{"formula": "ZrTaSi", "sg": "Pnma", "xc": "r2SCAN", "density of states at the Fermi level with spin-orbit coupling [per eV per atom]": 0.54, "binding energy per atom relative to free atoms (SOC included) [eV/atom]": 6.70}
{"formula": "hexagonal HfNiCuAl", "sg": "P-6m2", "xc": "r2SCAN", "density of states at the Fermi level with spin-orbit coupling [per eV per atom]": 0.59, "binding energy per atom relative to free atoms (SOC included) [eV/atom]": 5.03}
{"formula": "tetragonal PuPd2Si2", "sg": "I4/mmm", "xc": "r2SCAN", "density of states at the Fermi level with spin-orbit coupling [per eV per atom]": 0.67}
{"formula": "monoclinic Pd6AuSn2", "sg": "C2/m", "xc": "r2SCAN", "density of states at the Fermi level with spin-orbit coupling [per eV per atom]": 0.35}
{"formula": "rhombohedral MgHfZn17", "sg": "R3m", "xc": "r2SCAN", "density of states at the Fermi level with spin-orbit coupling [per eV per atom]": 0.21, "binding energy per atom relative to free atoms (SOC included) [eV/atom]": 1.80}
{"formula": "tetragonal Co5PdPt2", "sg": "I4/mmm", "xc": "r2SCAN", "density of states at the Fermi level with spin-orbit coupling [per eV per atom]": 0.94}
{"formula": "tetragonal YbGa4", "sg": "I4/mmm", "xc": "r2SCAN", "density of states at the Fermi level with spin-orbit coupling [per eV per atom]": 0.41}
{"formula": "Y3SnTe2", "sg": "C2/c", "xc": "r2SCAN+rVV10", "density of states at the Fermi level with spin-orbit coupling [per eV per atom]": 0.32}